Formula; Space group; System; Method; Remark; Result
near-interfacial V_O defect with one N atom added, a-HfO2 on a-In2O3; -; at a depth of 1.0 Å in amorphous HfO2 from interface 1; HISS; "one site in one model; not checked against measurements"; "E_b(N) at constant q = +1 (vs. free N atom, E_b > 0 means bound) 3.47 eV; E_b(N) at constant q = 0 (vs. free N atom, E_b > 0 means bound) 4.89 eV"
a-Si3N4 with 4.3 NH2/nm² and 4.3 NH/nm²; -; acetylacetone (enol) adsorbed, lateral cell area 1.16 nm², under 10 Pa of gas; transition-state theory on ωB97M-V//r2SCAN+rVV10; "not checked against measurements; one patch of a glass that a learned potential made; the slab has a lower form"; log10 of the equilibrium fractional coverage by the intact molecule at 250 °C, ignoring reactions -6.8
gas-phase dissociative electron attachment e⁻ + MoMe6 → MoMe5 + CH3⁻; -; -; PBE0-D3(BJ)//ωB97X-D3(BJ); not checked against measurements; E_th (thermochemical, 0 K) 0.91 eV
gas-phase dissociative electron attachment e⁻ + La(vinyl)Cl2 → La(vinyl)Cl⁻ (rearranged) + Cl; -; -; ωB97M-V//ωB97X-D3(BJ); not checked against measurements; E_th (thermochemical, 0 K) 4.65 eV
gaseous ZrF2(NMe2)2; -; name: bis(dimethylamido)difluorozirconium; B2GP-PLYP-D3(BJ)//ωB97X-D3(BJ); "not checked against measurements; the ion is at best metastable"; E(neutral) − E(anion) at the anion's equilibrium geometry 1.09 eV
ordered Ga0.125Al0.875N; Cm, monoclinic; Zr on the Ga site (Zr_Ga), ordered alloy; HSE06; "a lower state may be missing; a further charge may be stable; this method missed its lab check"; most positive stable charge state 1 e
single Ru adatom on Ru(0001) at an C coverage of 0.25 ML; -; -; PBEsol; "the same calculation in r2SCAN+rVV10 missed its lab check on metal adatoms; the adatom is metastable, as it's lower once it enters or rearranges the surface; the added element's arrangement is assumed"; adatom binding energy relative to the free atom (negative = bound) -6.725 eV
polar orthorhombic (Pca21) HfO2 with La on 6.25% of the cation sites and compensating vacancies on 1.56% of the O sites; -; (001) film, +2% biaxial strain, Hf30La2O63 SQS cell, single domain, axis 1 = long axis, axis 3 ∥ P (fluorite reference); r2SCAN; not checked against measurements; "33 component of the piezoelectric stress tensor e -2.29 C/m2; 31 component of the piezoelectric stress tensor e -4.07 C/m2; 32 component of the piezoelectric stress tensor e -2.23 C/m2; 15 component of the piezoelectric stress tensor e -0.94 C/m2; 24 component of the piezoelectric stress tensor e 0.21 C/m2"
gas-phase dissociative electron attachment e⁻ + GeMe3(NHtBu) → GeMe3⁻ + NHtBu; -; -; r2SCAN-D4//ωB97X-D3(BJ); not checked against measurements; E_th (thermochemical, 0 K) 2.11 eV
gaseous ZrF; -; name: zirconium monofluoride; ωB97X-D3(BJ); a ground state's spin is unsure; "zero-point vibrational energy (ZPVE) 0.043 eV; vibrational constant ω_e 696 cm⁻¹"
bare C54-TiSi2(001); -; reaction HfI4 → HfI3* + I*, 1.57 nm² cell, gas at 10 Pa; transition-state theory on r2SCAN+rVV10; "this method missed its lab check on sticking probabilities; other bonds change too; the product can fall back, so it assumes a further step that takes 1 s; the saddle may be that of another motion; the slab has a lower form"; "log10 of net reaction events per site per second at 150 °C, disregarding competing reactions -2.8; log10 of net reaction events per site per second at 250 °C, disregarding competing reactions -2.1; log10 of net reaction events per site per second at 350 °C, disregarding competing reactions -1.7; log10 of net reaction events per site per second at 450 °C, disregarding competing reactions -1.4"
SiHI(a) → SiH(a) + I(a) on CoSi(100)-Co/Si; -; -; optB88-vdW//rev-vdW-DF2; "not checked against measurements; a bond is so stretched that an adsorbate may be little more than its pieces"; energy of reaction with all species adsorbed separately 0.17 eV
As2Se3; C2/m; Cu on As's site, on the 4i site with 6 Se neighbours at a mean 2.68 Å; r2SCAN+rVV10; the spin is unsure; "number of unpaired electrons in the +2 charge state 0.0; number of unpaired electrons in the -1 charge state 1; number of unpaired electrons in the -2 charge state 0.0; μ_Cu in the PAW sphere at defect charge state q = -1 0.27 Bohr magnetons"
pair of neutral Ir and Bi atoms in vacuum; -; lowest electronic state found, classical scattering, repulsive part of the potential, Ir projectile on a stationary Bi target, lab-frame energy; scalar-relativistic r2SCAN; not checked against measurements; "−(1/N)(dE/dx)_n at E = 192 eV 585 eV Å²; −(1/N)(dE/dx)_n at E = 576 eV 1180 eV Å²; −(1/N)(dE/dx)_n at E = 1920 eV 2310 eV Å²; −(1/N)(dE/dx)_n at E = 5759 eV 4000 eV Å²"
the aqueous cleavage of the Si-O bond of Si(OH)2-O in the ring Si(OH)2O(SiH2O)2 (a cluster model of strained SiO2) by HF2⁻; -; 3 further explicit waters, etchant at 1 mol/L, associative path; ωB97M-V/SMD//B3LYP-D4; this method missed its lab check; "ΔE_elec of the reactant complex vs. separated reactants -53.1 kJ/mol; ΔE‡_el (separated reactants → TS1, Si-F bond formation) -29.5 kJ/mol; electronic energy of INT (adduct) relative to infinitely separated reactants -44.8 kJ/mol; E_elec(TS2, Si–O breaking and H transfer) − E_elec(separated reactants) -35.5 kJ/mol; electronic energy of the post-reaction complex with respect to the separated reactants -78.1 kJ/mol"
gaseous GaCl2⁺; -; singlet, cation of: gallium dichloride; ωB97X-D3(BJ); -; "harmonic frequency 1 of 4 (lowest to highest) 116 cm⁻¹; harmonic frequency 2 of 4 (lowest to highest) 116 cm⁻¹; harmonic frequency 3 of 4 (lowest to highest) 435 cm⁻¹; harmonic frequency 4 of 4 (lowest to highest) 621 cm⁻¹"